Relaxed structures from a DFT study of these cases:
- an O vacancy with added H and F near the interface of amorphous SiO2 on amorphous InGaZnO4
- an O vacancy near the interface of amorphous SiO2 on amorphous InGaZnO4

They can include metastable forms and reference structures, such as a clean host or a free molecule. Learned potentials proposed many of the starting structures, and made any amorphous part.

A periodic cell (FGa20HIn20O149Si35Zn20, charge +2), relaxed in r2SCAN:
246
Lattice="11 0 0 0 11 0 0 0 26.3236" pbc="T T T"
O 6.899 4.54 0.017
Si 9.335 10.098 0.119
O 7.64 9.964 0.195
O 4.723 10.274 0.191
O 6.727 1.892 0.413
O 9.767 0.564 0.498
O 1.572 7.465 0.535
Zn 8.847 2.167 0.614
O 4.658 3.753 0.589
Zn 0.472 5.785 0.564
Ga 6.302 0.157 0.744
O 2.17 2.496 0.758
In 5.432 5.8 0.925
O 2.05 10.393 0.86
O 9.568 6.04 0.997
O 6.631 7.503 1.191
O 10.032 9.055 1.189
In 8.641 7.59 1.881
Ga 0.948 8.755 1.869
Zn 3.057 3.872 1.969
In 1.938 1.012 2.228
O 9.113 3.25 2.197
O 1.128 4.746 2.183
O 6.123 10.809 2.527
Zn 4.696 9.377 2.631
O 4.362 5.407 2.701
Ga 10.772 3.61 2.844
O 2.807 8.452 2.803
O 0.038 7.528 3.111
O 6.066 2.85 3.211
O 0.78 10.223 3.245
O 3.565 10.948 3.319
O 0.514 2.021 3.371
Zn 7.93 2.503 3.479
O 3.197 2.565 3.482
Zn 3.756 6.999 3.73
O 8.213 8.556 3.677
Ga 5.618 4.527 3.794
Zn 0.9 5.95 3.838
O 7.08 5.648 3.904
Zn 7.486 10.311 3.864
In 5.098 1.202 4.023
Ga 2.363 9.792 4.114
O 8.629 0.853 4.259
O 5.214 8.239 4.257
O 10.481 4.564 4.477
In 10.725 0.591 4.699
Zn 6.907 7.418 4.849
In 10.012 8.255 4.789
O 2.496 6.167 4.958
Ga 2.622 2.232 5.203
In 8.53 4.961 5.299
O 6.268 10.899 5.331
O 1.794 0.601 5.498
O 4.854 4.617 5.488
O 7.434 3.204 5.579
O 2.762 9.048 5.703
O 4.314 1.86 5.933
O 8.655 6.952 5.862
Zn 5.117 9.313 5.949
O 10.237 9.943 5.921
O 0.225 7.058 6.08
Zn 10.978 3.713 6.246
In 8.047 1.225 6.342
O 10.228 1.922 6.287
Ga 3.248 5.03 6.341
O 1.975 3.577 6.376
Ga 1.956 7.542 6.408
Ga 5.807 3.572 6.713
O 6.302 8.009 7.007
O 9.562 4.768 7.292
In 2.208 10.588 7.312
Ga 9.988 6.651 7.445
O 2.991 6.444 7.492
Ga 4.751 0.967 7.621
O 6.29 1.95 7.565
O 4.341 10.146 7.587
O 6.678 4.915 7.777
Zn 10.508 9.605 7.857
O 7.888 10.776 7.932
O 4.122 4.006 7.958
O 1.477 8.715 7.998
Ga 7.585 8.948 7.961
Zn 10.589 1.722 8.24
O 9.257 8.191 8.258
O 3.054 1.331 8.402
O 8.733 2.221 8.443
Zn 5.726 6.65 8.361
Ga 2.551 3.1 8.499
O 0.537 0.1 8.562
Ga 8.1 3.973 8.596
O 0.318 6.265 8.817
O 0.734 3.267 8.948
Ga 7.283 1.173 9.257
In 2.139 7.234 9.341
O 5.447 0.554 9.594
O 4.293 7.548 9.571
Zn 5.187 4.043 9.691
Ga 10.807 4.739 9.661
O 6.853 8.787 9.69
In 4.854 9.528 9.711
O 6.844 3.091 9.9
O 8.954 4.972 9.92
O 3.335 3.206 10.343
Zn 1.112 10.166 10.316
O 6.067 5.828 10.451
O 10.221 10.132 10.736
In 3.835 1.248 10.848
F 3.093 5.824 10.789
O 3.079 10.289 10.768
H 0.935 1.955 10.944
O 8.005 0.585 10.953
In 8.357 9.295 11.021
O 1.431 8.209 11.145
Ga 7.818 5.733 11.206
O 0.546 4.988 11.348
O 9.657 2.624 11.421
Ga 4.735 6.755 11.367
Ga 9.974 0.793 11.553
O 0.971 1.219 11.578
Zn 2.34 4.156 11.643
O 8.777 7.218 11.709
In 7.584 2.588 11.842
O 5.508 2.113 12.077
O 4.768 8.48 12.091
In 0.243 6.917 12.365
Zn 10.502 3.876 12.622
O 7.431 4.574 12.595
In 2.723 9.03 12.769
O 3.427 1.097 13.025
O 4.476 5.712 13.024
O 7.524 9.405 12.962
O 9.773 0.039 13.299
Si 4.971 1.459 13.492
O 2.324 4.252 13.51
O 2.164 6.964 13.45
O 10.193 5.545 13.621
Zn 8.475 7.789 13.634
O 10.383 8.41 13.583
Ga 5.713 9.119 13.627
O 5.781 0.063 13.714
O 1.252 10.315 13.729
Zn 7.772 0.152 13.843
Si 3.035 5.659 13.922
In 1.611 1.526 13.955
O 8.121 2.06 13.979
In 5.881 4.348 14.003
O 10.803 2.594 14.052
Si 10.697 9.919 14.054
O 6.537 7.638 14.466
O 5.132 2.574 14.607
O 3.988 9.177 14.555
Si 9.403 2.507 14.906
Si 9.751 5.445 15.181
O 9.073 4.005 15.433
O 8.64 6.647 15.419
O 3.479 5.673 15.478
O 10.238 10.02 15.614
O 6.401 5.244 15.692
Si 6.989 6.705 15.727
O 2.118 1.881 15.854
O 0.019 5.655 16.128
Si 3.98 9.622 16.147
O 9.661 1.526 16.153
O 5.299 10.538 16.308
O 7.809 10.76 16.422
O 2.659 10.425 16.576
Si 9.418 10.995 16.619
O 4.356 3.689 16.99
Si 3.591 5.093 17.007
Si 2.406 0.959 17.122
O 6.66 7.409 17.129
O 4.191 8.372 17.124
Si 6.437 0.148 17.26
O 6.234 1.746 17.376
O 2.085 4.931 17.59
Si 0.564 5.478 17.638
Si 4.896 2.506 17.931
Si 5.244 7.453 17.942
O 3.711 1.402 17.993
O 4.476 6.038 17.989
O 1.165 0.976 18.148
O 9.86 10.749 18.135
O 0.544 6.962 18.286
O 10.585 4.496 18.476
O 6.43 10.492 18.736
Si 10.851 0.7 19.02
O 9.998 2.048 19.293
O 5.295 3.098 19.386
O 5.696 8.047 19.381
O 2.57 8.046 19.631
Si 1.111 7.343 19.742
Si 10.32 3.551 19.769
Si 5.823 9.586 19.934
O 4.289 9.942 20.328
O 3.1 4.027 20.435
O 0.254 10.998 20.401
O 0.119 8.373 20.495
O 1.262 5.987 20.596
O 0.645 3.458 20.679
Si 4.681 3.859 20.662
O 9.116 4.128 20.711
O 5.256 5.365 20.865
Si 3.29 8.798 20.883
Si 1.74 4.541 21.111
Si 0.564 9.71 21.311
O 6.675 9.769 21.285
O 2.13 9.559 21.711
O 4.028 7.652 21.779
O 4.956 3.011 22.01
Si 4.999 6.395 22.088
Si 8.82 3.961 22.295
O 7.534 3.028 22.539
O 6.461 6.951 22.463
O 1.903 4.669 22.709
O 10.771 9.848 22.689
Si 6.703 10.367 22.811
O 6.037 0.838 22.887
O 8.88 8.039 22.885
Si 6.095 2.437 22.995
O 10.158 3.408 23.017
O 8.536 5.399 23.062
O 8.28 10.597 23.145
O 4.36 5.532 23.334
Si 7.841 6.872 23.253
Si 9.408 9.486 23.427
Si 2.914 5.024 23.904
O 6.017 9.388 23.881
O 5.77 2.901 24.523
Si 10.573 3.412 24.587
O 2.361 6.314 24.74
O 2.97 3.666 24.81
O 0.736 2.322 24.852
O 7.571 6.917 24.868
O 9.721 9.455 25.008
O 2.842 9.066 25.115
O 2.988 0.887 25.193
O 10.913 4.903 25.185
O 9.133 3.155 25.335
Si 2.246 2.345 25.457
In 8.723 5.256 25.634
In 6.187 8.444 25.649
Si 2.766 7.543 25.716
Si 3.136 10.441 25.956
Si 5.955 3.211 26.095
O 4.323 7.254 26.186

A periodic cell (FGa20HIn20O149Si35Zn20, charge +2), relaxed in HSE06:
246
Lattice="11 0 0 0 11 0 0 0 26.3236" pbc="T T T"
O 6.892 4.568 0.038
Si 9.315 10.107 0.087
O 7.623 9.989 0.198
O 4.695 10.337 0.173
O 9.76 0.576 0.409
O 6.714 1.921 0.417
Zn 8.857 2.18 0.538
Zn 0.473 5.841 0.533
O 1.583 7.513 0.545
O 4.653 3.793 0.576
Ga 6.274 0.182 0.724
O 2.156 2.523 0.736
In 5.419 5.828 0.921
O 2.052 10.437 0.858
O 9.576 6.082 1.007
O 6.684 7.478 1.133
O 10.022 9.092 1.174
In 8.66 7.631 1.883
Ga 0.942 8.81 1.877
Zn 3.048 3.894 1.952
O 9.124 3.273 2.124
In 1.926 1.052 2.215
O 1.116 4.794 2.169
O 6.085 10.853 2.511
O 4.357 5.458 2.698
Zn 4.629 9.451 2.65
Ga 10.751 3.668 2.817
O 2.746 8.515 2.838
O 0.005 7.595 3.131
O 6.043 2.898 3.237
O 0.747 10.299 3.215
O 0.496 2.079 3.337
O 3.183 2.572 3.445
Zn 7.905 2.552 3.37
O 3.532 10.987 3.365
Zn 3.707 7.045 3.732
O 8.188 8.594 3.66
Ga 5.596 4.575 3.809
Zn 0.88 6.001 3.803
Zn 7.473 10.364 3.834
O 7.063 5.682 3.913
In 5.08 1.242 4.018
Ga 2.29 9.865 4.148
O 8.583 0.94 4.219
O 5.161 8.295 4.252
O 10.418 4.636 4.44
In 10.677 0.674 4.65
Zn 6.869 7.46 4.81
In 9.973 8.289 4.806
O 2.441 6.24 4.973
Ga 2.592 2.25 5.168
In 8.496 5.018 5.319
O 6.264 10.948 5.311
O 1.741 0.627 5.467
O 4.827 4.676 5.489
O 7.378 3.285 5.632
O 2.611 9.1 5.745
O 10.132 10.032 5.833
O 4.285 1.896 5.91
O 8.626 7.007 5.868
Zn 5.095 9.374 5.931
O 10.185 1.994 6.244
O 1.922 3.63 6.228
Zn 10.954 3.782 6.199
O 0.186 7.199 6.176
In 7.999 1.307 6.298
Ga 3.191 5.033 6.308
Ga 1.931 7.571 6.471
Ga 5.742 3.596 6.725
O 6.224 7.999 6.967
O 9.523 4.842 7.297
In 2.088 10.612 7.305
O 2.93 6.419 7.503
Ga 9.958 6.734 7.499
O 4.288 10.176 7.546
Ga 4.659 0.994 7.621
O 6.232 1.938 7.564
Zn 10.008 9.983 7.784
O 4.075 4.012 7.896
O 6.614 4.897 7.859
Ga 7.471 8.939 7.923
O 7.946 10.755 7.863
Zn 10.596 1.848 8.207
O 1.637 8.782 8.249
O 2.944 1.339 8.327
O 9.165 8.255 8.278
O 8.686 2.215 8.382
Zn 5.677 6.652 8.364
O 0.385 0.123 8.493
Ga 2.585 3.11 8.581
Ga 8.104 3.974 8.573
O 0.758 3.366 8.868
O 0.271 6.326 8.875
Ga 7.187 1.202 9.215
In 2.178 7.118 9.391
O 5.346 0.572 9.574
O 4.299 7.521 9.597
O 6.745 8.829 9.634
Zn 5.228 4.037 9.699
Ga 10.825 4.773 9.687
In 4.725 9.55 9.663
O 6.878 3.056 9.925
O 8.971 4.864 9.963
Zn 1.021 9.764 10.022
O 3.494 3.214 10.306
O 6.068 5.798 10.491
O 10.168 10.009 10.652
O 2.989 10.293 10.769
O 7.918 0.535 10.882
F 3.12 5.779 10.876
In 8.304 9.084 10.946
In 3.75 1.242 10.969
Ga 7.8 5.628 11.22
O 1.474 8.111 11.192
Ga 9.727 0.583 11.448
H 0.764 2.039 11.405
O 9.822 2.401 11.388
O 0.57 4.941 11.373
Ga 4.75 6.745 11.401
Zn 2.336 3.966 11.698
O 8.689 7.132 11.701
In 7.614 2.508 11.843
O 1.62 1.991 11.854
O 5.549 1.988 12.108
O 4.778 8.48 12.101
In 0.427 6.812 12.495
Zn 10.566 3.777 12.622
O 7.464 4.453 12.599
In 2.768 9.103 12.756
O 7.565 9.345 12.892
O 4.589 5.736 13.082
O 3.557 0.868 13.162
O 9.79 10.954 13.222
Si 5.074 1.35 13.546
O 2.284 7.007 13.518
O 2.426 4.311 13.553
O 10.227 5.481 13.622
Zn 8.527 7.746 13.615
O 10.443 8.357 13.553
Ga 5.762 9.076 13.626
O 1.266 10.324 13.703
O 5.923 10.994 13.817
Zn 7.861 0.056 13.905
O 8.199 1.996 13.947
In 1.723 1.539 14.002
In 5.923 4.294 14.03
Si 3.148 5.69 13.962
Si 10.731 9.876 14.012
O 10.845 2.548 14.08
O 6.623 7.657 14.512
O 5.202 2.517 14.612
O 4.048 9.167 14.569
Si 9.444 2.469 14.907
Si 9.79 5.391 15.185
O 9.096 3.961 15.435
O 8.7 6.607 15.419
O 3.571 5.699 15.521
O 10.221 9.998 15.556
O 6.462 5.23 15.677
Si 7.056 6.684 15.742
O 2.133 1.851 15.913
O 0.064 5.605 16.119
O 9.685 1.491 16.158
Si 4.041 9.601 16.156
O 5.326 10.55 16.355
O 7.839 10.745 16.447
O 2.714 10.393 16.592
Si 9.451 10.962 16.613
O 4.392 3.683 17.013
Si 3.648 5.101 17.036
O 4.279 8.348 17.122
Si 2.46 0.915 17.158
O 6.738 7.355 17.161
Si 6.473 0.151 17.29
O 6.278 1.749 17.411
O 2.135 4.956 17.601
Si 0.603 5.463 17.632
O 3.761 1.385 18.011
Si 4.93 2.5 17.953
O 4.538 6.029 18.026
Si 5.318 7.434 17.956
O 9.929 10.701 18.11
O 1.242 0.897 18.207
O 0.536 6.949 18.273
O 10.635 4.466 18.459
O 6.477 10.498 18.763
Si 10.891 0.657 19.021
O 10.055 2.018 19.251
O 5.304 3.093 19.411
O 5.756 8.049 19.388
O 2.557 8.053 19.602
Si 10.35 3.519 19.742
Si 1.108 7.336 19.724
Si 5.845 9.587 19.939
O 4.299 9.926 20.293
O 0.219 10.973 20.427
O 3.107 4.018 20.474
O 0.123 8.353 20.498
O 1.276 5.978 20.566
O 0.654 3.455 20.684
Si 4.689 3.851 20.683
O 9.116 4.07 20.652
Si 3.29 8.795 20.848
O 5.268 5.354 20.879
Si 1.74 4.544 21.116
Si 0.569 9.686 21.318
O 6.664 9.791 21.301
O 4.016 7.646 21.74
O 2.141 9.559 21.685
O 4.966 3.004 22.026
Si 4.989 6.402 22.076
Si 8.817 3.963 22.238
O 7.544 3.026 22.52
O 6.433 6.98 22.467
O 1.878 4.718 22.712
O 10.801 9.805 22.712
O 8.863 8.049 22.836
Si 6.727 10.386 22.819
O 6.06 0.851 22.927
O 8.525 5.419 22.93
Si 6.114 2.449 23.005
O 10.155 3.445 22.983
O 8.311 10.61 23.112
Si 7.843 6.867 23.195
O 4.337 5.557 23.324
Si 9.409 9.473 23.405
Si 2.899 5.056 23.902
O 6.06 9.411 23.901
O 5.795 2.937 24.524
Si 10.555 3.477 24.55
O 0.709 2.386 24.841
O 2.956 3.692 24.796
O 2.37 6.338 24.766
O 7.6 6.892 24.815
O 9.668 9.415 24.994
O 2.832 9.1 25.114
O 2.942 0.917 25.164
O 10.88 4.963 25.157
O 9.115 3.221 25.294
Si 2.219 2.378 25.437
In 6.241 8.43 25.627
In 8.713 5.292 25.669
Si 2.774 7.583 25.723
Si 3.12 10.483 25.942
Si 5.955 3.244 26.096
O 4.332 7.299 26.192

A periodic cell (FGa20HIn20O149Si35Zn20, charge +2), relaxed in HSE06:
246
Lattice="11 0 0 0 11 0 0 0 26.3236" pbc="T T T"
O 6.894 4.555 0.023
Si 9.322 10.101 0.096
O 7.63 9.972 0.194
O 4.713 10.311 0.157
O 9.755 0.57 0.43
O 6.716 1.905 0.41
O 1.582 7.487 0.538
Zn 8.849 2.176 0.577
O 4.658 3.774 0.572
Zn 0.463 5.814 0.559
Ga 6.286 0.168 0.725
O 2.173 2.496 0.746
In 5.424 5.811 0.913
O 2.061 10.413 0.857
O 9.559 6.07 0.998
O 6.654 7.487 1.146
O 10.027 9.08 1.178
In 8.641 7.628 1.856
Ga 0.959 8.776 1.872
Zn 3.055 3.874 1.96
In 1.941 1.023 2.223
O 9.125 3.234 2.18
O 1.116 4.752 2.174
O 6.111 10.82 2.508
Zn 4.683 9.403 2.65
O 4.378 5.42 2.694
Ga 10.773 3.609 2.836
O 2.81 8.474 2.808
O 0.051 7.556 3.115
O 6.061 2.852 3.238
O 0.787 10.245 3.231
O 3.557 10.968 3.33
O 0.507 2.017 3.356
Zn 7.93 2.511 3.461
O 3.183 2.57 3.472
Zn 3.751 7.01 3.732
O 8.222 8.573 3.654
Ga 5.613 4.532 3.8
Zn 0.895 5.959 3.827
Zn 7.483 10.332 3.848
O 7.078 5.638 3.909
In 5.093 1.207 4.023
Ga 2.353 9.811 4.117
O 8.626 0.869 4.269
O 5.216 8.246 4.255
O 10.472 4.567 4.464
In 10.722 0.604 4.696
Zn 6.915 7.423 4.807
In 10.008 8.261 4.78
O 2.492 6.178 4.959
Ga 2.617 2.236 5.194
In 8.541 4.98 5.288
O 6.261 10.912 5.311
O 1.782 0.61 5.495
O 4.847 4.623 5.494
O 7.446 3.238 5.589
O 2.746 9.059 5.699
O 8.655 6.963 5.834
O 4.302 1.855 5.913
Zn 5.134 9.326 5.947
O 10.255 9.945 5.893
O 0.221 7.079 6.081
Zn 10.977 3.725 6.237
In 8.045 1.26 6.335
O 10.224 1.933 6.279
O 1.972 3.588 6.348
Ga 3.236 5.035 6.344
Ga 1.953 7.551 6.406
Ga 5.822 3.602 6.71
O 6.308 8.037 7.023
O 9.556 4.794 7.285
In 2.204 10.602 7.302
Ga 9.991 6.665 7.44
O 6.279 1.975 7.545
O 2.968 6.448 7.496
Ga 4.741 0.992 7.6
O 4.332 10.17 7.572
O 6.666 4.919 7.808
Zn 10.524 9.605 7.835
O 7.875 10.805 7.904
O 4.103 4.014 7.957
O 1.49 8.73 7.995
Ga 7.591 8.98 7.959
Zn 10.592 1.732 8.229
O 9.253 8.206 8.228
O 3.046 1.34 8.376
O 8.729 2.234 8.431
Zn 5.743 6.686 8.374
Ga 2.554 3.101 8.515
O 0.537 0.104 8.554
Ga 8.106 3.98 8.597
O 0.314 6.291 8.826
O 0.736 3.293 8.933
Ga 7.282 1.183 9.245
In 2.134 7.26 9.34
O 5.444 0.571 9.566
O 4.285 7.58 9.58
Zn 5.203 4.055 9.661
Ga 10.818 4.762 9.664
O 6.847 8.831 9.681
In 4.846 9.554 9.665
O 6.851 3.091 9.9
O 8.961 4.967 9.925
O 3.336 3.187 10.349
Zn 1.105 10.211 10.342
O 6.06 5.847 10.443
O 10.19 10.113 10.726
F 3.107 5.838 10.788
O 3.112 10.304 10.779
O 8 0.594 10.94
In 3.869 1.25 10.857
H 0.936 1.877 10.884
In 8.336 9.291 11.033
Ga 7.807 5.727 11.198
O 1.455 8.213 11.167
O 9.659 2.608 11.44
O 0.561 4.996 11.35
Ga 4.738 6.776 11.364
O 0.946 1.148 11.517
Ga 9.96 0.774 11.551
Zn 2.364 4.165 11.649
O 8.712 7.224 11.713
In 7.59 2.581 11.833
O 5.523 2.076 12.07
O 4.77 8.473 12.126
In 0.311 6.905 12.405
Zn 10.528 3.861 12.618
O 7.413 4.556 12.572
In 2.75 9.036 12.773
O 3.422 1.136 13.041
O 4.5 5.728 13.031
O 7.519 9.418 12.972
O 9.784 0.019 13.298
Si 4.977 1.465 13.496
O 2.343 4.293 13.512
O 2.201 6.989 13.478
O 10.222 5.538 13.619
Zn 8.479 7.787 13.629
O 10.395 8.396 13.57
Ga 5.724 9.119 13.646
O 5.774 0.07 13.739
O 1.26 10.298 13.746
Zn 7.771 0.157 13.858
Si 3.069 5.677 13.934
In 1.629 1.468 14.024
O 8.161 2.053 13.972
O 10.849 2.561 14.04
In 5.897 4.37 14.001
Si 10.7 9.902 14.052
O 6.572 7.663 14.51
O 5.156 2.599 14.584
O 4.005 9.193 14.574
Si 9.445 2.486 14.893
Si 9.784 5.434 15.178
O 9.128 3.985 15.42
O 8.67 6.629 15.415
O 3.514 5.678 15.486
O 10.231 9.995 15.609
O 6.435 5.246 15.683
Si 7.029 6.701 15.743
O 2.113 1.842 15.911
O 9.704 1.505 16.137
O 0.043 5.657 16.128
Si 4.016 9.618 16.166
O 5.321 10.55 16.331
O 7.826 10.78 16.441
O 2.696 10.404 16.621
Si 9.438 10.985 16.619
O 4.36 3.688 17.004
Si 3.615 5.102 17.015
O 4.256 8.359 17.118
Si 2.434 0.93 17.176
O 6.716 7.374 17.162
Si 6.456 0.162 17.28
O 6.248 1.757 17.398
O 2.107 4.96 17.592
Si 0.583 5.487 17.638
Si 4.909 2.513 17.949
O 3.738 1.4 18.022
O 4.509 6.037 17.994
Si 5.292 7.441 17.951
O 9.89 10.741 18.128
O 1.213 0.922 18.219
O 0.541 6.967 18.289
O 10.611 4.494 18.467
O 6.453 10.501 18.75
Si 10.863 0.683 19.038
O 10.029 2.046 19.269
O 5.302 3.112 19.399
O 5.728 8.053 19.386
O 2.566 8.059 19.621
Si 1.116 7.346 19.74
Si 10.334 3.547 19.753
Si 5.838 9.591 19.936
O 4.3 9.939 20.312
O 0.203 10.988 20.437
O 3.101 4.01 20.467
O 0.129 8.365 20.507
O 1.284 5.986 20.579
O 0.645 3.467 20.68
Si 4.683 3.858 20.677
O 9.115 4.106 20.68
O 5.246 5.368 20.871
Si 3.292 8.807 20.868
Si 1.74 4.545 21.117
Si 0.566 9.701 21.325
O 6.677 9.785 21.287
O 2.139 9.579 21.692
O 4.021 7.66 21.764
O 4.973 3.008 22.015
Si 4.985 6.403 22.084
Si 8.821 3.965 22.265
O 7.547 3.025 22.525
O 6.44 6.96 22.465
O 1.883 4.697 22.713
O 10.799 9.809 22.718
Si 6.727 10.378 22.81
O 6.06 0.845 22.905
O 8.867 8.041 22.852
Si 6.114 2.442 22.997
O 10.156 3.431 23.002
O 8.527 5.41 22.99
O 8.309 10.602 23.116
Si 7.839 6.868 23.218
O 4.338 5.546 23.325
Si 9.41 9.471 23.414
Si 2.9 5.039 23.904
O 6.056 9.399 23.884
O 5.79 2.92 24.518
Si 10.56 3.453 24.57
O 2.958 3.676 24.799
O 2.364 6.323 24.756
O 7.585 6.903 24.834
O 0.717 2.363 24.854
O 9.682 9.42 24.999
O 2.836 9.08 25.112
O 2.953 0.898 25.167
O 10.887 4.941 25.172
O 9.124 3.198 25.318
Si 2.229 2.358 25.446
In 8.715 5.279 25.649
In 6.212 8.437 25.629
Si 2.771 7.562 25.717
Si 3.129 10.462 25.941
Si 5.958 3.228 26.09
O 4.329 7.273 26.18

A periodic cell (Ga20In20O150Si35Zn20), relaxed in r2SCAN:
245
Lattice="11 0 0 0 11 0 0 0 26.3236" pbc="T T T"
O 6.878 4.549 0.098
Si 9.297 10.085 0.097
O 7.602 9.979 0.171
O 4.666 10.306 0.194
O 9.736 0.566 0.396
O 6.687 1.9 0.396
O 1.544 7.495 0.547
Zn 8.82 2.158 0.605
O 4.608 3.787 0.577
Zn 0.475 5.806 0.554
Ga 6.254 0.166 0.722
O 2.12 2.526 0.729
O 2.004 10.434 0.843
In 5.405 5.823 0.975
O 9.586 6.048 1.035
O 6.696 7.46 1.162
O 9.991 9.073 1.187
Ga 0.899 8.785 1.909
Zn 3.002 3.906 1.97
In 8.683 7.576 1.983
O 9.055 3.291 2.142
In 1.89 1.048 2.217
O 1.096 4.792 2.179
O 6.073 10.843 2.5
Zn 4.6 9.436 2.631
O 4.293 5.452 2.703
Ga 10.704 3.679 2.822
O 2.675 8.505 2.834
O 10.914 7.568 3.139
O 6.004 2.915 3.154
O 0.699 10.28 3.217
O 0.426 2.068 3.293
O 3.515 10.964 3.323
O 3.143 2.55 3.412
Zn 7.869 2.589 3.46
Zn 3.653 7.05 3.749
O 8.159 8.605 3.702
Ga 5.578 4.581 3.794
Zn 7.44 10.359 3.844
O 7.041 5.714 3.861
Zn 0.835 6.004 3.862
In 5.059 1.25 3.987
O 8.565 0.922 4.212
O 5.117 8.294 4.2
Ga 2.259 9.882 4.161
O 10.376 4.654 4.423
In 10.66 0.669 4.666
Zn 6.817 7.466 4.849
In 9.953 8.314 4.87
O 2.407 6.245 4.965
Ga 2.583 2.258 5.167
In 8.446 5.03 5.332
O 6.215 10.932 5.284
O 1.754 0.607 5.405
O 7.345 3.26 5.528
O 4.813 4.713 5.459
O 2.594 9.079 5.74
O 4.295 1.945 5.869
O 8.59 7.016 5.873
Zn 5.014 9.377 5.899
O 10.181 10.041 5.922
O 1.882 3.661 6.135
O 10.191 2.024 6.221
Zn 10.944 3.815 6.206
O 0.167 7.159 6.186
In 7.999 1.303 6.303
Ga 3.164 5.043 6.295
Ga 1.888 7.599 6.571
Ga 5.679 3.591 6.705
O 6.183 7.979 6.85
O 9.508 4.828 7.259
In 2.05 10.604 7.299
O 6.215 1.935 7.521
O 2.898 6.398 7.506
Ga 9.95 6.707 7.537
O 4.259 10.192 7.511
Ga 4.625 1.009 7.635
O 4.054 4.019 7.843
O 6.632 4.911 7.762
Ga 7.433 8.924 7.808
O 7.928 10.731 7.814
Zn 9.987 9.993 7.932
O 2.882 1.374 8.188
Zn 10.598 1.903 8.206
O 8.653 2.193 8.313
O 9.109 8.223 8.258
O 1.634 8.74 8.265
Zn 5.694 6.677 8.391
O 0.398 0.186 8.484
Ga 8.072 3.956 8.539
Ga 2.594 3.116 8.626
O 0.762 3.422 8.833
O 0.236 6.335 8.914
Ga 7.116 1.198 9.192
O 5.289 0.606 9.549
In 2.224 7.005 9.474
O 4.32 7.581 9.518
O 6.703 8.794 9.512
Zn 5.193 4.094 9.734
Ga 10.814 4.778 9.745
In 4.707 9.585 9.67
O 6.846 3.065 9.876
O 8.951 4.835 9.909
Zn 1.089 9.691 10.052
O 3.575 3.139 10.249
O 10.131 9.917 10.326
O 6.081 5.821 10.442
O 7.888 0.471 10.796
O 3.169 5.726 10.844
In 8.311 8.967 10.78
O 2.971 10.307 10.794
O 9.759 2.334 11.027
Ga 9.765 0.524 11.1
In 3.641 1.266 11.162
Ga 7.805 5.61 11.18
O 1.482 8.103 11.229
Ga 4.661 6.685 11.371
O 0.499 4.888 11.458
O 8.772 7.084 11.548
Zn 2.484 4.126 11.665
In 7.663 2.516 11.768
O 1.788 2.192 11.983
O 5.618 1.93 12.139
O 4.8 8.436 12.117
Zn 0.023 3.109 12.197
In 0.414 6.761 12.517
O 7.458 4.448 12.557
O 7.612 9.268 12.727
In 2.8 9.056 12.809
O 9.952 0.021 12.893
O 4.668 5.754 13.193
O 3.689 0.817 13.353
O 10.461 8.458 13.373
Zn 8.026 0.015 13.528
Zn 8.657 7.647 13.506
Si 5.232 1.298 13.609
O 2.285 6.939 13.564
Ga 5.877 9.02 13.609
O 2.577 4.239 13.651
O 1.374 10.29 13.699
O 8.303 1.964 13.802
O 9.935 5.913 13.75
Si 10.809 9.965 13.817
O 6.107 10.942 13.863
O 10.919 2.667 14.047
Si 3.22 5.684 14.031
In 2.047 2.056 14.068
In 6.038 4.309 14.083
O 6.909 7.684 14.532
O 4.175 9.106 14.618
O 5.368 2.489 14.67
Si 9.486 2.54 14.792
O 9.018 3.999 15.322
Si 9.735 5.455 15.277
O 10.096 10.136 15.292
O 3.548 5.756 15.615
O 6.415 5.336 15.739
Si 7.127 6.743 15.866
O 2.154 2.068 16.046
O 8.749 6.556 15.967
O 9.671 1.585 16.087
O 0.138 5.423 16.081
Si 4.076 9.661 16.16
O 5.375 10.581 16.403
Si 9.479 0.035 16.49
O 2.764 10.54 16.498
O 7.894 10.746 16.605
O 4.486 3.736 17.05
Si 3.668 5.115 17.095
Si 2.539 1.018 17.176
O 6.607 7.513 17.177
O 4.153 8.464 17.237
Si 6.519 0.176 17.348
O 6.374 1.788 17.456
Si 0.63 5.378 17.611
O 2.166 4.878 17.677
O 10.156 10.698 17.907
O 3.868 1.418 18.03
Si 5.026 2.54 17.974
Si 5.218 7.52 18.002
O 4.489 6.088 18.105
O 0.552 6.885 18.229
O 1.39 0.973 18.307
O 10.64 4.423 18.471
O 6.414 10.558 18.847
Si 10.969 0.639 18.947
O 10.068 1.96 19.219
O 5.374 3.127 19.448
O 5.676 8.088 19.458
O 2.526 8.035 19.617
Si 10.353 3.457 19.734
Si 1.085 7.288 19.692
Si 5.774 9.629 19.995
O 4.224 9.953 20.371
O 0.193 10.899 20.351
O 3.108 3.992 20.46
O 1.256 5.935 20.549
O 0.071 8.283 20.472
O 9.108 3.995 20.645
O 0.65 3.401 20.697
Si 4.691 3.858 20.698
O 5.248 5.367 20.91
Si 3.233 8.781 20.879
Si 1.734 4.507 21.104
Si 0.498 9.633 21.281
O 6.601 9.807 21.362
O 2.055 9.504 21.713
O 3.959 7.636 21.783
O 4.938 3.006 22.049
Si 4.958 6.409 22.109
Si 8.795 3.93 22.231
O 7.524 2.986 22.522
O 6.398 7.004 22.493
O 1.88 4.702 22.701
O 10.704 9.816 22.655
O 8.483 5.401 22.881
O 8.825 8.034 22.854
Si 6.654 10.379 22.887
O 5.995 0.851 23.006
Si 6.083 2.452 23.035
O 10.127 3.429 22.999
Si 7.813 6.841 23.208
O 8.237 10.593 23.199
O 4.331 5.547 23.358
Si 9.359 9.462 23.425
Si 2.882 5.04 23.911
O 5.967 9.39 23.943
O 5.778 2.991 24.536
Si 10.527 3.441 24.571
O 0.692 2.349 24.824
O 2.937 3.668 24.787
O 2.342 6.321 24.771
O 7.579 6.848 24.828
O 9.683 9.393 25.001
O 2.808 9.079 25.116
O 2.939 0.902 25.163
O 10.869 4.931 25.172
O 9.091 3.179 25.323
Si 2.199 2.358 25.44
In 8.695 5.259 25.72
Si 2.746 7.565 25.739
In 6.22 8.404 25.669
Si 3.093 10.465 25.95
Si 5.925 3.242 26.124
O 4.304 7.282 26.217
